Crystal	Symmetry	Case	Method	Remark	Result
clean GaN(10-10) surface	-	ordered monolayer of the carboxylic acid C13H10O2 (R-COOH → RCOO* + H*, R = biphenyl-4-yl, H* on a surface anion), packing density 4.06 molecules/nm², 2 per supercell	rev-vdW-DF2	this kind of calculation missed its lab check; such tilts were far too large	average tail tilt angle from the surface normal 30.5 °
AlH(CH3)2 adsorbed on Al-terminated RuAl(100) precovered with 2.5 acac per nm²	-	1.61 nm² cell, acac: acetylacetonate	rev-vdW-DF2	-	shortest aluminum-aluminum bond from adsorbate to surface 2.60 Å; d(Al_ads–Ru_surf), shortest 2.63 Å; d(C_ads–Al_surf), shortest 2.33 Å; d(H_ads–Al_surf), shortest 1.78 Å; r_max(Al–C), adsorbate-internal bonds 2.13 Å; r(Al–H) within the adsorbate 1.75 Å
adsorbed Ru(CO)4 on the mixed Ru/Si-terminated (110) surface of CsCl-type RuSi with a precoverage of 5.1 Cl atoms per nm²	-	0.97 nm² of surface per periodic cell	RPBE//rev-vdW-DF2	the same calculation in rev-vdW-DF2 missed its lab check on clean surfaces; the layer rearranges into a higher form than its reference, and a lower one may exist	surface binding energy of the adsorbate, E_b (negative if bound) -1.20 eV
Mg substituting for Al at the Σ5 (310)[001] symmetric tilt grain boundary in θ-CuAl2	-	substituting for Al 1.6 Å from the boundary plane, one solute atom per 0.91 nm²	r²SCAN	not checked against measurements	E_seg vs. substitutional solute in bulk CuAl2 (E_seg < 0: segregation favored) -0.11 eV
Nb_5 on fully CH3-terminated Si(111) (one CH3 on each top Si atom)	-	lowest-energy non-flat-lying structure	r2SCAN+rVV10	-	r_min(Nb-Nb) within the cluster 2.43 Å; shortest distance to a surface H atom 2.29 Å; total Bader charge of the cluster 0.39 e; sum of the Hirshfeld spin moments of the cluster atoms 1.1 μB; E_adh (vs. isolated cluster at its as-adsorbed geometry, positive if bound) 1.21 eV
β-Si3N4(0001) with 6.0 Si-H and 6.0 NH per nm²	-	O atom (in OH; bonded to H, and to Si of the surface; donating an H bond to N) of reacted O3 (split into OH (with H from the slab, on Si), O (on Si) and O (on N)), coverage = 0.67/nm2	r2SCAN on r2SCAN+rVV10 geometries	other products may be lower	Q_Bader of O (ground state) -1.47 e; Bader charge on core-ionised O, counting the hole's positive charge -1.07 e; extra electrons in the adsorbate's Bader volumes with the core hole relative to the ground state (overestimate of charge transfer) 0.21
ScCl3 + GeH4 → ScHCl2 + GeH3Cl (gas-phase ligand exchange)	-	-	ωB97M-V//ωB97X-D3(BJ)	not checked against measurements	298 K reaction enthalpy 148.9 kJ/mol; ΔG_r at 1 bar and 100 °C 138.9 kJ/mol; ΔG_r at 1 bar and 200 °C 135.6 kJ/mol; ΔG_r at 1 bar and 300 °C 132.2 kJ/mol; ΔG_r at 1 bar and 400 °C 128.6 kJ/mol
pristine Rh(111) slab	-	band of the antisymmetric B-F stretch of F bonded to B (one mode per cell) at the reacting site before the step F* + BF2* → BF3 (earlier: BF3 dissociates at its bond to F), cell covering 1.0 square nanometres	PBEsol	not checked against measurements	IR band intensity per simulation cell (electric field along the surface normal) 12 km/mol
elementary step Si2H6* → SiH3SiH2* + H* on the Co/Si-terminated CoSi(100) surface precovered by 1.3 iPr-amd nm⁻²	-	1.56 nm² cell, iPr-amd: N,N'-diisopropylacetamidinate	RPBE//rev-vdW-DF2	not checked against measurements; it may split as it lands	energy of reaction with all species adsorbed separately -0.61 eV
short-circuited W(110)/ZrO2(001)/W(110) capacitor with a polar Pca2_1 film	-	8 cation planes thick, bcc W strained to fit the film, abrupt single-domain model, polarization counted from cubic fluorite, with 1/2 F added for each outermost cation at its top interface, polarized away from the top interface, planes counted from the interface that the polarization points away from	r2SCAN+rVV10	not checked against measurements	Bader charge averaged over the cations in cation plane 7 2.67 e; Bader charge averaged over the cations in cation plane 8 2.27 e
ordered GeSe0.75S0.25	P-1, triclinic	Rh_Ge, ordered alloy, Wyckoff position 2i, coordination 1 S + 2 Se, d_avg = 2.53 Å, Δμ = 0 relative to the pure elements	rev-vdW-DF2 with HSE06 band edges	a lower state may be missing; not checked against measurements	energy of defect formation with the Fermi level at the gap centre 0.83 eV; q minimizing the formation energy E_f(q) at E_F = E_g/2 above the VBM -1 e
OH-terminated α-cristobalite SiO2(101) with 4.9 single Si-OH groups per nm²	-	band of the bend of OH bonded to Si (the higher in wavenumber of 2 such; one mode per cell) at the reacting site before the step O-Ru(C5H5)* + H2O → O-Ru(OH)* + CpH (earlier: RuCp2 binds at O-H and loses Cp as CpH), cell covering 1.6 square nanometres	PBEsol	such values missed their lab check in r2SCAN+rVV10	harmonic vibrational frequency 1052 cm^-1
pristine tungsten (110) substrate	-	C atom (in CH3N; bonded to 3 H and N) of the adsorbed product of the step NMe2* → NMe* + CH3* (earlier: NMe2 is adsorbed alone), coverage = 0.88/nm2	r2SCAN ΔSCF on r2SCAN+rVV10 geometries	not checked against measurements; the product may have lower forms	core-level C 1s binding-energy shift (relative to C bonded to 3 H and N in gaseous HNMe2, after adding the adsorbate-free surface's work function) -1.26 eV; initial-state part of the C 1s shift (relative to C bonded to 3 H and N in gaseous HNMe2, after adding the adsorbate-free surface's work function) 1.35 eV; final-state (screening) part of the C 1s shift (relative to C bonded to 3 H and N in gaseous HNMe2, after adding the adsorbate-free surface's work function) -2.61 eV
Co	Fm-3m	S trapped at a vacancy, ferromagnetic, S next to 12 Co, including the vacancy's formation, S taken from S2 gas	RPBE	not checked against measurements	energy of solution ΔE_sol (ZPE not included) 0.45 eV
H3O⁺-assisted cleavage of the Si–O bond by H3PO4 in water for the Si(OSiH3)F2-OSiH3 cluster model of SiO2	-	associative mechanism, 3 additional explicit waters, preformed etchant complex at 1 mol/L	ωB97M-V/SMD//B3LYP-D4	this method missed its lab check; the change with temperature is unreliable	Gibbs free energy barrier at 80 °C (largest rise from the reactants or any preceding minimum) 81.9 kJ/mol; common logarithm of the transition-state theory (TST) rate per bond per second with 1 molar pre-associated etchant at 80 °C 0.7; Gibbs free energy barrier at 160 °C (largest rise from the reactants or any preceding minimum) 99.2 kJ/mol; common logarithm of the transition-state theory (TST) rate per bond per second with 1 molar pre-associated etchant at 160 °C 1.0
a Si vacancy near the interface of ZrO2/SiO2 on Si(001)	-	1.7 Å into the Si from interface 1, the upper (001) face of Si against SiO2, at a site bonded to 4 Si	HSE06	one site in one model	total spin moment in charge state -2 0.00 μB; shortest Si–Si internuclear distance across the vacancy with defect charge q = -2 3.25 Å
missing O atom with 2 F atoms added, near the boundary of amorphous La2O3 on amorphous HfO2	-	within non-crystalline HfO2, 0.5 Å from interface no. 1	HSE06	one site in one model; a metastable level; includes a wider rearrangement of the stack; involves a charge at which the stack's own anions bond to each other; its depth differs with its charge; this method missed its lab check	+2/+1 trap level above the valence band edge of amorphous La2O3 2.20 eV
hydroxylated anatase TiO2(001), with 4.7 terminal OH per nm²	-	surface O atom (bonded to Ti, and to Ti of the adsorbate; accepting an H bond from O; 0.1 Å above the adsorbate-free surface's top heavy atom) beside the adsorbed product of the step O-H* + Ti(NEtMe)4 → O-Ti(NEtMe)3* + HNEtMe, coverage 0.78 per nm²	PBEsol ΔSCF on r2SCAN+rVV10 geometries	its lab check passed, but had no case like this; the real surface's full reconstruction is left out; the product may have lower forms	O 1s core ionization energy (relative to the vacuum level of the surface with no adsorbate, calibrated using one experimental peak) 535.64 eV; E_B(O 1s) − E_B(substrate O 1s) -0.04 eV
amorphous-phase InGaZnO4	-	O atom (neighbours Ga at 1.85 Å (which has 4 O), Zn at 1.91 Å (4 O), In at 2.16 Å (5 O); 1.68 Å from the defect) at an O vacancy (charge +2; the missing O was bonded to 1 In, 1 Ga and 2 Zn; nearest metals Zn at 1.9 Å, Ga at 2.0 Å, Zn at 2.4 Å, In at 2.5 Å and Ga at 3.2 Å)	HSE06 on r2SCAN geometries	such values missed their lab check; a learned potential made the glass	¹⁷O quadrupole coupling C_Q (eQV_zz/h) 4.52 MHz; EFG asymmetry parameter η 0.69
clean TiN(100) surface	-	ordered monolayer of the thiol C6HF5S (R-SH → RS* + ½ H2, R = pentafluorophenyl), packing density 2.8 molecules/nm², 1 per supercell	rev-vdW-DF2	this kind of calculation missed its lab check; such tilts were far too large	tail tilt angle θ from the surface normal 48 °
Mn substituting for Al at the coincidence interface of Al-terminated θ-CuAl2(001) with Ta-terminated WC-type TaN(0001)	-	one solute atom per 1.08 nm², matched at 3:15 surface cells, rotated by 15°, TaN strained by 0.1% and -3.7%	r²SCAN	this method missed its lab check; an idealized interface, with no sites tried inside the TaN; the fracture surfaces are metastable; the host has moments that may be an artifact; the conductor would break within itself first	Rice-Wang change in work of separation per solute atom, solute on the TaN fracture surface (negative if embrittling) 0.23 eV; segregation-induced change in W_sep per unit area (solute staying on the TaN fracture surface) 0.03 J/m^2
baddeleyite-type hafnium oxide	-	S_O–Sc_Hf complex, charge 0, spin 1/2, on the O site with 3 Hf at a mean 2.08 Å, about C1 symmetry, nucleus: O with 3 Hf at 2.08 to 2.15 Å, 2.99 Å from the atom with the most spin	r2SCAN on HSE06 geometries	this charge is never the stable one; in a test radical the isotropic part was over 25% off the all-electron value	a_iso(¹⁷O) -8.79 MHz; uniaxial hyperfine constant b of the oxygen-17 nucleus (A∥ = a + 2b) -4.46 MHz
aluminum nitride	-	Sc_Al–N_i complex, ground-state configuration in each charge state	HSE06	not checked against measurements	formation energy relative to the unstrained crystal at -1.5% hydrostatic volume strain, defect charge 0 324 meV; formation energy relative to the unstrained crystal at +1.5% hydrostatic volume strain, defect charge 0 -314 meV; formation energy at -2% (001) biaxial strain relative to the unstrained crystal, q = 0 850 meV; formation energy at +2% (001) biaxial strain relative to the unstrained crystal, q = 0 -830 meV; ΔE_form (-1% strain, uniaxial stress ∥ [100], q = 0, most stable orientation) 114 meV; ΔE_form (+1% strain, uniaxial stress ∥ [100], q = 0, most stable orientation) -186 meV
O-deficient, Y-doped monoclinic Hf0.25Zr0.75O2 (P21/c), 6.25% of cation sites holding Y and 1.56% of O sites empty for charge neutrality	-	zero external stress, random alloy modelled by one Zr23Hf7Y2O63 SQS	HSE06	-	⟨ε^S⟩, static relative permittivity 18.4; ε_min^S (static, smallest principal value) 16.0; intermediate principal clamped static permittivity ε^S 18.9; highest principal static relative permittivity at constant strain 20.4
SnS-structured SnS in the monolayer limit	-	at -1% biaxial strain, in a form that is relaxed from a start with the two planes slid opposite ways, and the metals close together between the chalcogens, on the polar form's lattice	r2SCAN+rVV10	not checked against measurements	relative energy (polar phase set to zero) 424.88 meV per 4-atom cell
reaction Si(SiH3)(OH)2-SiH3 + OH⁻ (Si-Si cleavage, aqueous, Si cluster model)	-	associative pathway, 6 additional explicit waters, etchant concentration 1 mol/L	ωB97M-V/SMD//B3LYP-D4	this method missed its lab check	relative Gibbs energy of the pre-reactive complex (25 °C, separated reactants as zero) -24.6 kJ/mol; free energy of activation from the separated reactants to the first transition state at 25 °C (Si–O bond formation with 2 hydrogen transfers) 28.6 kJ/mol; G(first intermediate, adduct) − G(separated reactants) at 25 °C 2.5 kJ/mol; Gibbs free energy of TS2 (Si–Si bond cleavage) relative to the separated reactants at 25 °C 7.7 kJ/mol; free energy of intermediate 2, with the bond cleaved and a new group on the centre, relative to the isolated reactants at 25 °C -24.6 kJ/mol; ΔG(separated reactants → H-transfer TS3) at 25 °C -19.7 kJ/mol
clean Si0.5Ge0.5(001) with the 2×1 reconstruction	-	band of the bend of SiH bonded to two Ge and Si (2 modes per cell) at the reacting site after the step SiH2Cl2(g) → SiHCl2* + H* (at the two atoms of one dimer (bare Si and bare Si)), cell covering 2.5 square nanometres	r2SCAN+rVV10	not checked against measurements; the product may have lower forms	IR band intensity per simulation cell (electric field along the surface normal) 0.8 km/mol
a-In-Zn-O (cation ratio In:Zn = 2:1)	-	O atom (neighbours Zn at 1.99 Å (which has 4 O), In at 2.09 Å (6 O), In at 2.11 Å (4 O), In at 2.22 Å (6 O); 3.51 Å from the defect) at an O vacancy (charge 0; the missing O was bonded to 3 In; nearest metals In at 1.7 Å, In at 2.1 Å, In at 3.4 Å, In at 3.6 Å and In at 3.8 Å)	r2SCAN with half a core hole	such values missed their lab check; a learned potential made the glass; it may ionize in a larger cell	O K-edge absorption onset shift relative to the same atom without the defect 0.24 eV; O K-edge XAS centroid shift vs. the same atom in the defect-free structure -0.13 eV
Au	Fm-3m	interstitial N, most stable site, N next to 4 Au	r²SCAN	-	Bader charge on N -0.74 e; QTAIM atomic basin volume of N 9.1 Å³
polar Pca2₁ phase of HfO2 with 12.5 cat.% Sc and compensating vacancies on 3.12% of O sites	-	+2% biaxial strain relative to the polar phase's (111) plane, lowest-energy orientation for this phase, one Hf28Sc4O62 SQS cell	HSE06 on r2SCAN+rVV10 geometries	not checked against measurements	offset of the highest occupied level from that of the polar Pca2_1 film, aligned at the anions 0.00 eV; lowest unoccupied level relative to that of the polar Pca21 film, aligned at the anions 0.00 eV
sinoite (disilicon dinitride oxide)	-	P_Si–P_Si complex, defect charge -1, electron spin 1/2, point symmetry ~C1	DD-PBE0 on HSE06 geometries	this charge is never the stable one	combined contribution of all nitrogen atoms to the net spin magnetisation 0.12 electrons; combined contribution of all oxygen atoms to the net spin magnetisation 0.14 electrons; combined contribution of all phosphorus atoms to the net spin magnetisation 0.69 electrons; combined contribution of all silicon atoms to the net spin magnetisation 0.05 electrons
amorphous Si4O5N2	-	reaction Si-O + HBr → Si-Br + H-O of one molecule with one Si-O bond, at one 1.64 Å bond picked for a low transition state and for a low product, with the attacked Si bonded to 3 O and 1 N, and the leaving O to 2 Si at an angle of 94° to the bond	transition-state theory on r2SCAN+rVV10	not checked against measurements; a learned potential made the glass; rough, as the saddle's unstable mode wasn't resolved; no tunnelling or back reaction	lg A at 25 °C (prefactor A in s⁻¹, incl. ZPVE contribution) 11.1; log10 rate coefficient (s⁻¹, molecule already at the bond, 400 °C) 9.0; log10 of the number of reactions per bond per second at 400 °C when equilibrated with the gas at 1 bar 4.8; lg A at 400 °C (prefactor A in s⁻¹, incl. ZPVE contribution) 11.6; log10 rate coefficient (s⁻¹, molecule already at the bond, 900 °C) 10.2; log10 of the number of reactions per bond per second at 900 °C when equilibrated with the gas at 1 bar 5.0